Computed values

When Ga$_{5}$Al$_{3}$Se$_{8}$ in P3m1 ((0001) in-plane biaxial strain of +2%, no out-of-plane cell relaxation) is calculated with HSE06@PBE, the calculated VBM–CBM gap is 1.6 eV.